First-principles data

ZrVN2 (Pmm2, orthorhombic)
functional: r²SCAN
density of states N(E) averaged over approximately E_F ± 0.2 eV: 0.421 states/eV per atom
average v_F: 2.625 10⁵ m/s
electron spin polarization in an energy window around E_F: -75.31 %
highest spin moment of any atom: 0.630 Bohr magnetons

Cr2SbTe (P-6m2, hexagonal), +2.4% biaxial strain in the (0001) plane, other dimensions held
functional: GGA-PBEsol
density of states N(E) averaged over approximately E_F ± 0.2 eV: 0.565 states/eV per atom
average v_F: 4.111 10⁵ m/s
electron spin polarization in an energy window around E_F: 31.06 %
highest spin moment of any atom: 3.065 Bohr magnetons
strain-induced change in total energy: 11.91 meV per atom
average in-plane stress (σ_xx + σ_yy)/2 (tensile > 0): 3.818 GPa

rock-salt VN (Fm-3m, cubic)
functional: PW91
density of states N(E) averaged over approximately E_F ± 0.2 eV: 0.871 states/eV per atom
average v_F: 4.253 10⁵ m/s
energy per atom referenced to the WC-type structure: 181.3 meV per atom

Hf2ZrMoC4 (C2/m, monoclinic), +3% shear strain between [100] and [010]
functional: GGA-PBE
density of states N(E) averaged over approximately E_F ± 0.2 eV: 0.361 states/eV per atom
strain-induced change in total energy: 7.039 meV per atom
shear stress: 6.272 GPa

C15 ScAl2, at 3 GPa
functional: r²SCAN
density of states N(E) averaged over approximately E_F ± 0.2 eV: 0.546 states/eV per atom

Ti3V2CN4 (R-3m, rhombohedral)
functional: r²SCAN
density of states N(E) averaged over approximately E_F ± 0.2 eV: 0.466 states/eV per atom

Rb2PdAgF6 (I4/mmm)
functional: GGA-PBE
density of states N(E) averaged over approximately E_F ± 0.2 eV: 0.354 states/eV per atom

BaCaRu2O6 (I-42m)
functional: GGA-PBE
density of states N(E) averaged over approximately E_F ± 0.2 eV: 0.791 states/eV per atom

NiSi2 (Fm-3m, cubic), -4.5% uniaxial strain along [001], other dimensions held
functional: RPBE
density of states N(E) averaged over approximately E_F ± 0.2 eV: 0.292 states/eV per atom
average v_F: 6.507 10⁵ m/s
strain-induced change in total energy: 15.04 meV per atom
applied uniaxial stress (σ > 0 for tension): -8.350 GPa

MnP-type NiSi (Pnma), +2.4% biaxial strain in the (100) plane
functional: WC
density of states N(E) averaged over approximately E_F ± 0.2 eV: 0.310 states/eV per atom

merenskyite (PdTe2), at 6 GPa
functional: GGA-PBEsol
density of states N(E) averaged over approximately E_F ± 0.2 eV: 0.463 states/eV per atom

FePtNi6 (Fm-3m, cubic), -4.5% uniaxial strain along [111]
functional: GGA-PBEsol
density of states N(E) averaged over approximately E_F ± 0.2 eV: 1.118 states/eV per atom
electron spin polarization in an energy window around E_F: -66.21 %
highest spin moment of any atom: 2.943 Bohr magnetons
strain-induced change in total energy: 27.72 meV per atom
applied uniaxial stress (σ > 0 for tension): -17.79 GPa

HfTaSe2Te2, two-dimensional structure
functional: GGA-PBE
density of states N(E) averaged over approximately E_F ± 0.2 eV: 0.453 states/eV per atom

CdSn2Te3 (P-3m1, trigonal)
functional: GGA-PBE
remark: doubtful
density of states N(E) averaged over approximately E_F ± 0.2 eV: 0.091 states/eV per atom

Ti3V2N5 (Immm, orthorhombic), -1% uniaxial strain along [100]
functional: GGA-PBEsol
density of states N(E) averaged over approximately E_F ± 0.2 eV: 0.607 states/eV per atom
strain-induced change in total energy: 1.233 meV per atom
applied uniaxial stress (σ > 0 for tension): -4.294 GPa

Li2I3 (R-3c, rhombohedral)
functional: GGA-PBEsol
density of states N(E) averaged over approximately E_F ± 0.2 eV: 0.977 states/eV per atom

TiCrN2 (P3m1, trigonal), +1.5% uniaxial strain along [0001]
functional: GGA-PBE
density of states N(E) averaged over approximately E_F ± 0.2 eV: 0.669 states/eV per atom
average v_F: 3.300 10⁵ m/s
electron spin polarization in an energy window around E_F: -17.94 %
highest spin moment of any atom: 2.115 Bohr magnetons
strain-induced change in total energy: 0.839 meV per atom
applied uniaxial stress (σ > 0 for tension): 1.541 GPa

TiWSi4 (Amm2, orthorhombic), -2% uniaxial strain along [100]
functional: vdW-DF-C09
density of states N(E) averaged over approximately E_F ± 0.2 eV: 0.588 states/eV per atom

Ti2Ag (I4/mmm, tetragonal), on the lattice of Zr2Ag
functional: LDA
remark: doubtful
density of states N(E) averaged over approximately E_F ± 0.2 eV: 0.669 states/eV per atom

TaNb2N3 (P-6m2, hexagonal), -2% uniaxial strain along [11-20]
functional: GGA-PBEsol
density of states N(E) averaged over approximately E_F ± 0.2 eV: 0.084 states/eV per atom
strain-induced change in total energy: 7.667 meV per atom
applied uniaxial stress (σ > 0 for tension): -11.66 GPa

Co3Fe (Pm-3m, cubic)
functional: r²SCAN
density of states N(E) averaged over approximately E_F ± 0.2 eV: 0.588 states/eV per atom
average v_F: 4.924 10⁵ m/s
electron spin polarization in an energy window around E_F: -58.48 %
highest spin moment of any atom: 2.880 Bohr magnetons

PbSi4C3Ge2 (R3m), at 4 GPa
functional: GFN1-xTB (tight binding)
density of states N(E) averaged over approximately E_F ± 0.2 eV: 0.159 states/eV per atom

SnSSe, two-dimensional structure, on the lattice of WSSe
functional: revPBE
density of states N(E) averaged over approximately E_F ± 0.2 eV: 0.634 states/eV per atom

TmLi2In (Fm-3m, cubic), on the lattice of TmAu2In
functional: r²SCAN+rVV10
density of states N(E) averaged over approximately E_F ± 0.2 eV: 2.227 states/eV per atom
average v_F: 0.866 10⁵ m/s
electron spin polarization in an energy window around E_F: -88.22 %
highest spin moment of any atom: 1.536 Bohr magnetons

FeCoNi2 (Pmma, orthorhombic)
functional: GGA-PBEsol
density of states N(E) averaged over approximately E_F ± 0.2 eV: 0.713 states/eV per atom
electron spin polarization in an energy window around E_F: -56.00 %
highest spin moment of any atom: 2.723 Bohr magnetons

SrSnNbTiO6 (F-43m), -0.75% biaxial strain in the (001) plane
functional: WC
density of states N(E) averaged over approximately E_F ± 0.2 eV: 0.256 states/eV per atom

ordered NbSe1.5Te0.5 (P3m1, trigonal)
functional: LDA
density of states N(E) averaged over approximately E_F ± 0.2 eV: 0.893 states/eV per atom

Ge5C3 (Pm, monoclinic), at 3 GPa
functional: SCAN
density of states N(E) averaged over approximately E_F ± 0.2 eV: 0.285 states/eV per atom

hexagonal MoP, -2% biaxial strain in the (10-10) plane
functional: GGA-PBEsol
density of states N(E) averaged over approximately E_F ± 0.2 eV: 0.413 states/eV per atom
average v_F: 5.957 10⁵ m/s

AuSb2 (Fm-3m, cubic)
functional: GGA-PBE
remark: doubtful: the k-mesh, or the interpolation on it, may be too coarse
density of states N(E) averaged over approximately E_F ± 0.2 eV: 0.326 states/eV per atom
average v_F: 11.02 10⁵ m/s

ordered Hf0.5Ti0.5N (P4/mmm, tetragonal)
functional: PW91+SOC
density of states N(E) averaged over approximately E_F ± 0.2 eV: 0.399 states/eV per atom
average v_F: 7.535 10⁵ m/s

CoNiGeSi (Pmm2, orthorhombic), +2.4% uniaxial strain along [001]
functional: GGA-PBEsol
density of states N(E) averaged over approximately E_F ± 0.2 eV: 0.517 states/eV per atom
average v_F: 3.152 10⁵ m/s
strain-induced change in total energy: 5.800 meV per atom
applied uniaxial stress (σ > 0 for tension): 6.128 GPa